Computed values

When an Y dopant on a Hf site in monoclinic HfO2 (total magnetic moment 2 μB for q = +1 and 1 μB for q = 0) is calculated with DD-r2SCAN + one-dimensional multiphonon theory with HSE06 coupling (remark: the same atoms are lower as another defect; the carrier changes its orbital on the way; the host also self-traps holes; from an extrapolated curve; such values missed their lab check badly, and real capture can be far faster), the direct multiphonon capture cross-section at 300 K (hole capture at charge 0) is 2.6e-15 cm². We ran PW6B95-D3(BJ)//ωB97X-D3(BJ) on the gas-phase reaction SiCl3(CH2CH2CH3) + Si(O)(OSiH3)3 → SiCl3(CH2CHCH3) + Si(OH)(OSiH3)3 (second reactant: a molecular model of a non-bridging oxygen, which is an Si-O radical; surface modeled: silica) (remark: not checked against measurements; a lower saddle may exist) and found that its activation enthalpy at 298 K (from separated reactants, doublet path) is -30.6 kJ/mol. We ran optB88-vdW//r2SCAN+rVV10 on pentakis(dimethylamido)tantalum adsorbed on amorphous Al2O3 film surface with an areal OH density of 7.2/nm² (1.11 nm² supercell) (remark: not checked against measurements; crowded by its periodic images; includes a rearrangement of the surface; one patch of a glass that a learned potential made; the slab has a lower form) and found that its molecular adsorption energy (negative if bound) is -1.79 eV. We ran scalar-relativistic r2SCAN on a neutral Na atom interacting with a neutral Ba atom in vacuum (spin treatment: unrestricted, state: lowest found) and found that its expectation value of S² (0.5 Å apart) is 8.77, its expectation value of S² (0.6 Å apart) is 0.75, its expectation value of S² (0.7 Å apart) is 0.76, its expectation value of S² (0.8 Å apart) is 0.77, its expectation value of S² (0.9 Å apart) is 3.75 and its expectation value of S² (1 Å apart) is 0.88. When Sm-substituted polar orthorhombic Hf0.5Zr0.5O2 with Sm on 12.5% of cation sites and 3.12% of the O sites vacant to compensate it (stress-free, Hf14Zr14Sm4O62 SQS supercell, one configuration) is calculated with LDA (remark: not checked against measurements; the polar phase is strongly distorted), the lattice constant a is 5.166 Å, the lattice constant b is 5.065 Å and the lattice constant c is 5.093 Å. We ran r2SCAN+rVV10 on the band of the symmetric N-C stretch of CH3 bonded to N (mixed with the rock of CH3 bonded to N; Si-N stretch of N bonded to two C and Si; one mode per cell) at the reacting site after the step SiMe3(NMe2) → SiMe3* + NMe2* on unpassivated Si(100) reconstructed into asymmetric dimers with p(2×2) periodicity (cell area 1.2 nm²) (remark: not checked against measurements; this method's intensities are noisy on Si and Ge, and weak ones by twofold or more; the product may have lower forms) and found that its infrared intensity (per cell, field normal to the surface) is 22 km/mol. We ran ωB97X-D3(BJ) on gaseous Si(O)H2⁻ (doublet, anion of: dihydridooxosilicon) and found that its zero-point energy is 0.455 eV. We ran ωB97X-D3(BJ) on the transition structure for gas-phase silyl-group transfer between PtCl2(CO)2 and SiH2Cl2 to form Pt(SiHCl2)Cl(CO)2 and HCl (step 1 of the 2-step path with 2S+1 = 1) and found that its magnitude of the imaginary frequency is 212 cm-1, its Pt-H distance (additional bond between the two reactants) is 1.76 Å, its Pt-H Mayer bond order (additional bond between the two reactants) is 0.25 and its total Hirshfeld charge on the first reactant's atoms is 0.02 e.